baddeleyite (O2Zr), hafnium incorporated on the zirconium sublattice complexed with germanium incorporated on the zirconium sublattice (Hf_Zr–Ge_Zr), charge -1, spin 1/2, about C1 symmetry, nucleus: O with 1 Ge at 1.84 Å, 1 Zr at 2.07 Å and 1 Hf at 2.15 Å, 1.84 Å from the atom with the most spin / HSE06 (remark: this charge is never the stable one) / ¹⁷O A-tensor eigenvalue of smallest magnitude -35.8 MHz / intermediate-magnitude principal value of the ¹⁷O hyperfine tensor -35.9 MHz / ¹⁷O HFC principal value A_ii (greatest in magnitude) -75.7 MHz / core correction A_1c to the ¹⁷O Fermi-contact hyperfine coupling 10.3 MHz
periclase (MgO), iron incorporated on the magnesium sublattice (Fe_Mg), charge 0, spin 2, about C2h symmetry, nucleus: O with 5 Mg at 2.10 to 2.12 Å and 1 Fe at 2.12 Å, 2.12 Å from the atom with the most spin, mean of 2 alike / HSE06 / ¹⁷O A-tensor eigenvalue of smallest magnitude -7.76 MHz / intermediate-magnitude principal value of the ¹⁷O hyperfine tensor -8.31 MHz / ¹⁷O HFC principal value A_ii (greatest in magnitude) -13.1 MHz / core correction A_1c to the ¹⁷O Fermi-contact hyperfine coupling 1.67 MHz
alpha-quartz SiO2 (P3221), Hf on Si's site next to S on O's site, charge +1, spin 1/2, about C1 symmetry, nucleus: O with 2 Si at 1.62 Å, 3.25 Å from the atom with the most spin / HSE06 / ¹⁷O A-tensor eigenvalue of smallest magnitude -5.16 MHz / intermediate-magnitude principal value of the ¹⁷O hyperfine tensor -5.18 MHz / ¹⁷O HFC principal value A_ii (greatest in magnitude) -11.4 MHz / core correction A_1c to the ¹⁷O Fermi-contact hyperfine coupling 1.43 MHz
anatase (O2Ti), yttrium incorporated on the titanium sublattice complexed with fluorine incorporated on the oxygen sublattice (Y_Ti–F_O), charge +1, spin 1/2, about C2v symmetry, nucleus: O with 3 Ti at 1.92 to 1.99 Å, 2.69 Å from the atom with the most spin, mean of 4 alike / HSE06 (remark: a lower, rearranged state exists) / ¹⁷O A-tensor eigenvalue of smallest magnitude -3.21 MHz / intermediate-magnitude principal value of the ¹⁷O hyperfine tensor -3.33 MHz / ¹⁷O HFC principal value A_ii (greatest in magnitude) -22.1 MHz / core correction A_1c to the ¹⁷O Fermi-contact hyperfine coupling 5.13 MHz
cubic O3Y2, nitrogen incorporated on the oxygen sublattice complexed with germanium incorporated on the yttrium sublattice (N_O–Ge_Y), charge -1, spin 1/2, on the Y site with 6 O at a mean 2.28 Å, about C1 symmetry, nucleus: O with 3 Y at 2.15 to 2.21 Å, 2.84 Å from the atom with the most spin / HSE06 (remark: this charge is never the stable one) / ¹⁷O A-tensor eigenvalue of smallest magnitude -8.29 MHz / intermediate-magnitude principal value of the ¹⁷O hyperfine tensor -8.38 MHz / ¹⁷O HFC principal value A_ii (greatest in magnitude) -15.2 MHz / core correction A_1c to the ¹⁷O Fermi-contact hyperfine coupling 1.52 MHz
HfO4Si (I41/amd), titanium incorporated on the hafnium sublattice complexed with aluminum incorporated on the silicon sublattice (Ti_Hf–Al_Si), charge +2, spin 3/2, about C1 symmetry, nucleus: O with 1 Si at 1.63 Å, 1 Hf at 2.27 Å and 1 Ti at 2.30 Å, 4.04 Å from the atom with the most spin / HSE06 / ¹⁷O A-tensor eigenvalue of smallest magnitude -5.20 MHz / intermediate-magnitude principal value of the ¹⁷O hyperfine tensor -8.15 MHz / ¹⁷O HFC principal value A_ii (greatest in magnitude) -60.6 MHz / core correction A_1c to the ¹⁷O Fermi-contact hyperfine coupling 16.4 MHz
rutile GeO2, tungsten incorporated on the germanium sublattice (W_Ge), charge +1, spin 1/2, about D2h symmetry, nucleus: O with 2 Ge at 1.89 to 1.94 Å and 1 W at 1.94 Å, 1.94 Å from the atom with the most spin, mean of 4 alike / HSE06 / ¹⁷O A-tensor eigenvalue of smallest magnitude -1.20 MHz / intermediate-magnitude principal value of the ¹⁷O hyperfine tensor 5.85 MHz / ¹⁷O HFC principal value A_ii (greatest in magnitude) 9.07 MHz / core correction A_1c to the ¹⁷O Fermi-contact hyperfine coupling -1.25 MHz
monoclinic HfO2, zirconium incorporated on the hafnium sublattice complexed with nitrogen incorporated on the oxygen sublattice (Zr_Hf–N_O), charge +2, spin 1/2, on the O site with 3 Hf at a mean 2.08 Å, about C1 symmetry, nucleus: O with 1 Zr at 2.07 Å and 2 Hf at 2.08 to 2.15 Å, 2.62 Å from the atom with the most spin / HSE06 / ¹⁷O A-tensor eigenvalue of smallest magnitude -0.09 MHz / intermediate-magnitude principal value of the ¹⁷O hyperfine tensor 0.33 MHz / ¹⁷O HFC principal value A_ii (greatest in magnitude) -15.4 MHz / core correction A_1c to the ¹⁷O Fermi-contact hyperfine coupling 4.15 MHz
theta-Al2O3, fluorine incorporated on the oxygen sublattice complexed with fluorine incorporated on the oxygen sublattice (F_O–F_O), charge -1, spin 1/2, on the O site with 3 Al at a mean 1.83 Å and the O site with 3 Al at a mean 1.79 Å, about C1 symmetry, nucleus: O with 3 Al at 1.79 to 1.84 Å, 3.36 Å from the atom with the most spin / HSE06 / ¹⁷O A-tensor eigenvalue of smallest magnitude -44.3 MHz / intermediate-magnitude principal value of the ¹⁷O hyperfine tensor -44.9 MHz / ¹⁷O HFC principal value A_ii (greatest in magnitude) -56.9 MHz / core correction A_1c to the ¹⁷O Fermi-contact hyperfine coupling 2.12 MHz
monoclinic Ga2O3, gallium self-interstitial complexed with nitrogen incorporated on the oxygen sublattice (Ga_i–N_O), charge +1, spin 1/2, on the O site with 3 Ga at a mean 1.87 Å, about Cs symmetry, nucleus: O with 3 Ga at 1.81 to 1.94 Å, 4.41 Å from the atom with the most spin, mean of 4 alike / HSE06 (remark: this charge is never the stable one) / ¹⁷O A-tensor eigenvalue of smallest magnitude -4.28 MHz / intermediate-magnitude principal value of the ¹⁷O hyperfine tensor -4.31 MHz / ¹⁷O HFC principal value A_ii (greatest in magnitude) -5.41 MHz / core correction A_1c to the ¹⁷O Fermi-contact hyperfine coupling 0.14 MHz
ordered Hf0.5Zr0.5O2 (Pc), lanthanum incorporated on the zirconium sublattice complexed with lanthanum incorporated on the hafnium sublattice (La_Zr–La_Hf), polar orthorhombic phase, Hf and Zr in alternate (001) planes, charge -1, spin 1/2, about C1 symmetry, nucleus: O with 2 Hf at 2.07 to 2.11 Å and 1 Zr at 2.16 Å, 2.68 Å from the atom with the most spin / HSE06 (remark: this charge is never the stable one; the defect's images may have set the spin's place) / ¹⁷O A-tensor eigenvalue of smallest magnitude 0.02 MHz / intermediate-magnitude principal value of the ¹⁷O hyperfine tensor 0.19 MHz / ¹⁷O HFC principal value A_ii (greatest in magnitude) -18.6 MHz / core correction A_1c to the ¹⁷O Fermi-contact hyperfine coupling 5.17 MHz
wurtzite ZnO (P63mc), Cu on Zn's site next to Li on Zn's site, charge 0, spin 1, about Cs symmetry, nucleus: O with 1 Cu at 1.90 Å and 3 Zn at 2.02 to 2.04 Å, 1.9 Å from the atom with the most spin, mean of 2 alike / HSE06 / ¹⁷O A-tensor eigenvalue of smallest magnitude -3.81 MHz / intermediate-magnitude principal value of the ¹⁷O hyperfine tensor -8.48 MHz / ¹⁷O HFC principal value A_ii (greatest in magnitude) -61.3 MHz / core correction A_1c to the ¹⁷O Fermi-contact hyperfine coupling 17.3 MHz